Sc₂Pd₂Ag in P4/mbm | HSE | D(E) averaged from about 0.4 eV below to about 0.4 eV above E_F 0.573 states/eV per atom
silver arsenate (Ag₃AsO₄) in P4̄3n, point defect Ti_{As}, site fraction 1/4 | r²SCAN+SOC | D(E) averaged from about 0.4 eV below to about 0.4 eV above E_F 0.392 states/eV per atom
Ba₂Mg₂Ga in C2/c, point defect Gaᵢ×, 40-atom simulation cell | LDA | D(E) averaged from about 0.4 eV below to about 0.4 eV above E_F 0.725 states/eV per atom
ordered Mg₇In₀.₅Ga₀.₅ in P4/mmm, point defect Li_{Ga}, site fraction 1/4 | r²SCAN (remark: doubtful) | D(E) averaged from about 0.4 eV below to about 0.4 eV above E_F 0.357 states/eV per atom